Calculated properties

Compound, Space group, System, Functional, Formation enthalpy [eV atom⁻¹], experimental value
rocksalt radium sulfide, -, -, PBE, -1.96, -
MgCuSn, F-43m, -, r2SCAN, -0.19, -
Mn2CuZn, No. 225, -, r2SCAN, -0.07, -
LiC6, No. 191, -, r2SCAN, -0.03, -
HeCoF3, No. 65, -, r²SCAN+U, -1.67, -
Mg2MoO4Cl2, No. 38, -, PBE, -2.16, -
Co2O(PO4), No. 74, -, r²SCAN+U, -1.80, -
HfTiNi2, No. 38, -, r2SCAN, -0.42, -
MnNbV2O6, No. 146, -, r²SCAN+rVV10, -2.59, -
Li2FeBr4, No. 65, -, r2SCAN, -1.30, -
Ta2Os2Ga, No. 166, -, r2SCAN, -0.24, -
Na3FeO2, No. 12, -, r2SCAN, -1.10, -
NiBe7B2, No. 139, nonmagnetic calculation, r2SCAN, -0.09, -
Mn2FeZnC, No. 123, -, r2SCAN, -0.04, -
MgSn2F6, No. 15, -, r2SCAN, -2.85, -
bismuth oxide, No. 45, -, r²SCAN+rVV10, -1.33, "Bi2O3 (P21/c): formation enthalpy -138 kcal/mol, or -1.2 eV/atom (298 K)"